Sc₃Al₂As₃Se₃ (space group Pmm2) by DFT (r2SCAN) -> enthalpy of mixing ΔH_mix from the Pmm2 end members Al₅As₃Se₃ and Sc₅As₃Se₃ 18.53 meV atom⁻¹